Calculated properties

bilayer of a-Al2O3 on top of a-In3GaZn2O8, O atom (bonded to 1 H at 0.96 Å, 1 Al at 1.91 Å and 1 In at 2.11 Å; bonded to the added H; 0.6 Å into the amorphous In3GaZn2O8 from the interface) at an In vacancy with added 2 H (charge -1; 2.0 Å into the amorphous In3GaZn2O8 from the interface) in a stack by HSE06 ΔSCF (remark: atoms' shifts narrowly missed their lab check; one small model of the interface) → O 1s core-level shift with respect to the mean binding energy in the interior of a-In3GaZn2O8 without the defect 1.10 eV